Computed values

When the (10-11) face of hafnium tin nitride (Hf4SnN3) (space group P63/mmc) is calculated with r²SCAN, the surface energy is 1.78 J/m².
We ran r2SCAN (on a learned potential's structures, which DFT didn't relax again where its forces were small, with any size correction from that potential's own relaxations) on cadmium manganese oxide (Cd2Mn3O8) (space group C2/m) (remark: here with no correction for the supercell's size) and found that its migration energy for vacancy-mediated O diffusion along the most favorable pathway is 1.22 eV.
When Y3Au (space group Pnma) is calculated with r²SCAN, the formation enthalpy is -0.51 eV per atom.
When Sc2CuSi3 (space group Fmmm) is calculated with r²SCAN, the cell volume per atom is 16.4 Å^3/atom.
When the Mn-Pd-Cu-In compound Mn2Pd3CuIn2 (space group R3m) is calculated with r²SCAN, the highest magnetic moment on any atom is 4.17 μB, the saturation magnetization is 0.81 T, the magnitude of the spin polarization at the Fermi level is 6 % and the min(E_non-FM) − EFM is 16 meV per magnetic atom.
Measurements on Ni3Sn (LT, P63/mmc) find a formation enthalpy of -99.6 kJ/mol, or -0.258 eV/atom (298 K, nominal composition Ni0.74Sn0.26, tin solution calorimetry). We ran r²SCAN on L12 Ni3Sn (space group Pm-3m) and found that its formation enthalpy is -0.13 eV per atom.
When silver palladium platinum sulfide (Ag2PdPt3S8) (space group P2/m) is calculated with HSE06, the calculated smallest valence-to-conduction band separation at the same k-point is 1.05 eV and the calculated band gap with SOC is 0.78 eV.
When F6SiSr (space group R-3) is calculated with r²SCAN, the formation enthalpy is -3.78 eV per atom.